{"formula": "reaction Ir(Me-amd)(CO)2* → Ir(CH3NC(CH3)NCH2)(CO)2* + H* on Ir(111) precovered with 1.9 Me-amd per nm²", "case": "1.61 nm² cell, Me-amd: N,N'-dimethylacetamidinate", "xc": "harmonic transition-state theory on optB88-vdW//rev-vdW-DF2", "remark": "the same calculation in rev-vdW-DF2 missed its lab check on clean surfaces' barriers; may be too fast, as any rise to the separated fragments isn't counted", "base-10 logarithm of the forward reaction rate constant in s⁻¹ at 200 °C": 8.2, "base-10 logarithm of the forward reaction rate constant in s⁻¹ at 300 °C": 9.0, "base-10 logarithm of the forward reaction rate constant in s⁻¹ at 400 °C": 9.6, "log10 of the reactive sticking probability at 300 °C, assuming no blocking by the layer": 0.0}
{"formula": "step in which adsorbed CH2CH(CH2)O and adsorbed O react to give adsorbed CH2CH(CH)O and adsorbed OH on Rh(100)", "xc": "harmonic transition-state theory on RPBE//rev-vdW-DF2", "log10 k_fwd (s⁻¹ per site, unit coverages) at 200 °C": 2.2, "log10 k_fwd (s⁻¹ per site, unit coverages) at 300 °C": 4.0, "log10 k_fwd (s⁻¹ per site, unit coverages) at 400 °C": 5.2, "base-10 logarithm of the per-site reverse rate constant in s⁻¹ at 300 °C and unit coverages": 4.5}